Simulation summary

formula; symmetry; system; method; remark; result
cleavage of the Si–O bond by H3PO4 in water for the Si(OH)2F-OSiH3 cluster model of SiO2; -; with 2 extra explicit water molecules and 1 M etchant, via an associative route; ωB97M-V/C-PCM//B3LYP-D4; this method missed its lab check; "Gibbs free energy of association of the separated reactants into the reactant complex at 25 °C 11.0 kJ/mol; ΔG‡(TS1) vs. separated reactants (Si–O formation, 25 °C) 26.7 kJ/mol; ΔG for forming the first intermediate, an adduct, from the separate reactants at 25 °C 13.4 kJ/mol; Gibbs free energy of the second transition state (H transfer) relative to the separated reactants at 25 °C 54.0 kJ/mol; relative Gibbs energy of the adduct INT2 (25 °C, separated reactants as zero) 50.3 kJ/mol; Gibbs free energy of the product complex relative to the separated reactants at 25 °C 33.5 kJ/mol"
reaction Ni(CH2CHCH2)(Cp)* → Ni(CH2CHCH2)* + (Cp)* on Ni-terminated δ-Ni2Si(100) (axes b < a < c) precovered with 22.9 Ni per nm²; -; in-plane cell area 1.05 nm²; optB88-vdW//rev-vdW-DF2; "the same calculation in rev-vdW-DF2 missed its lab check on clean surfaces' barriers; the program warned about an electronic state; it binds differently on the clean surface"; change in apparent activation energy relative to the clean surface, both measured from the gas phase -0.76 eV
cubic SrTiO3 (Pm-3m) with F/(F+O) = 4.17% (2.1×10²¹ cm⁻³); -; periodically repeated neutral dopants, lattice constants fixed at the undoped r2SCAN values, no SOC; LAK on r²SCAN geometries; "the same calculation in HSE06 missed its lab check; forms that distort the whole host were lower"; calculated doping-induced band gap change between the host-like band edges 0.216 eV
bare Ru(0001) surface; -; "band of the C-C stretch of CH bonded to two C and Ru (mixed with the skeletal bend at Ru bonded to two C and 9 Ru; bend of CH bonded to two C and Ru; the 3rd highest in wavenumber of 4 such; one mode per cell) at the reacting site after the step C5H5* → C5H4* + H* (earlier: Cp is adsorbed alone), in-plane cell area of 1.0 nm²"; r²SCAN+rVV10; "not checked against measurements; the product may have lower forms"; infrared band strength per cell for out-of-plane polarisation 0.6 km/mol
otherwise hydrogen-covered silicon (110) face; -; band of the bend of GeH bonded to three Si (2 modes per cell) at the reacting site before the step Cl* + H* → HCl(g) (at two top atoms that face each other across a trough (Ge-Cl and Ge-H)), in-plane cell area of 1.3 nm²; r²SCAN+rVV10; -; "intensity-weighted mean harmonic frequency 582 cm⁻¹; harmonic wavenumber after deuteration (H → D) 415 cm⁻¹"
am-HfO2 with a surface OH concentration of 6.7 per nm²; -; Se atom (bonded to 2 H, and to Hf of the surface) of intact adsorbed H2Se, surface coverage 0.84 nm⁻²; PBEsol ΔSCF on r²SCAN+rVV10 geometries; "not checked against measurements; one small patch, and a learned potential made the glass"; Se 3d5/2 CLS relative to Se coordinated to 2 H in an isolated H2Se molecule -1.59 eV
the reaction H2O* + F* → HF* + OH* on Al/Cu-terminated η2-CuAl(001) (axes b < c < a); -; -; harmonic transition-state theory on rev-vdW-DF2; "this method missed its lab check on barriers; a lower minimum lies just before the saddle"; "log10 of the forward rate coefficient in s⁻¹ per surface site at 200 °C, for unit coverages of the reactants 2.7; log10 of the forward rate coefficient in s⁻¹ per surface site at 300 °C, for unit coverages of the reactants 4.7; log10 of the forward rate coefficient in s⁻¹ per surface site at 400 °C, for unit coverages of the reactants 6.1"
C2SiTi3; No. 194; Hf on the Si site (HfSi); optB86b-vdW on r²SCAN geometries; not checked against measurements; defect formation energy of dissolved Hf, chemical potentials fixed by bulk Hf and bulk Si 1.63 eV
surface reaction AlCl(ads) + H(ads) → Al(ads) + HCl(ads) on Rh(100); -; -; r²SCAN+rVV10//rev-vdW-DF2; "the same calculation in rev-vdW-DF2 missed its lab check; freeing the products takes more than this barrier; only an estimate, as no saddle converged; a reactant or product has no intact minimum"; barrier height from the separately adsorbed reactants 2.04 eV
HfO4Si; No. 141; complex of P on the Si site and a vacant Hf site (PSi–VHf), charge 0, spin 1/2, about C1 symmetry, nucleus: Si with 4 O at 1.61 to 1.70 Å, 1.7 Å from the atom with the most spin; DFT-HSE06; this charge is never the stable one; "site spin magnetisation (Voronoi-cell integration) -0.004 electrons; atomic s spin population ρ_s (PAW sphere) -0.004 electrons; atomic p spin population ρ_p (PAW sphere) -0.009 electrons; d-projected spin magnetization within the atom's PAW sphere 0.003 electrons"
aqueous reaction H2O2 + Si(OH)3(Si(OH)3) → H2O + Si(OH)3(OSi(OH)3); -; un-ionized molecules at 1 M in pure water, without explicit solvation; r²SCAN-D4/SMD//B3LYP-D4; checked against only a few measurements; Δ_rG(25 °C) -581.9 kJ/mol
A-La2O3; -; vanadium on the La site, q = 0, S = 1, approx. C3v; DD-PBE0 on HSE06 geometries; -; "total spin population on the La atoms 0.01 electrons; total spin population on the O atoms 0.13 electrons; total spin population on the V atoms 1.86 electrons"
clean GaN(10-10); -; "surface Ga atom (bonded to 3 N, and to C of the adsorbate; 0.2 Å above the adsorbate-free surface's top heavy atom) beside reacted SiHMe3 (split into C2H7Si (on N) and CH3 (on Ga)), surface coverage 1.01 nm⁻²"; r²SCAN+rVV10; other products may be lower; "minimum bond distance r_min(Ga–N) 1.97 Å; max. Ga-N bond distance 2.04 Å; surface–adsorbate Ga–C bond length 1.97 Å"
one hydrogen atom introduced into the amorphous W36Si14N50 structure; -; in one cell, at the most stable site, with nearby atoms N 1.03, Si 2.31, W 2.59 Å away; DFT-r2SCAN; a learned potential made the glass; "H vib. freq. (lowest of 3, fixed host) 501 cm⁻¹; rigid-host ν_vib(H) for the middle of the three modes 1044 cm⁻¹; ν_max of the three H modes (host fixed) 3279 cm⁻¹"
carbon impurity diffusion along the Σ7 [-111](321) STGB of FCC iridium; -; -; DFT-r2SCAN; this method missed its lab check; "substitutional C energy relative to the most stable C site there 0.83 eV; excess energy of C on an interstitial site over the most favorable C configuration there 0.00 eV"
the product complex of the gas-phase ligand exchange MoOCl4 + In(CH3)3 → MoO(CH3)Cl3 + In(CH3)2Cl; -; singlet; PW6B95-D3(BJ)//ωB97X-D3(BJ); not checked against measurements; 298 K enthalpy referenced to the isolated reactants -151.0 kJ/mol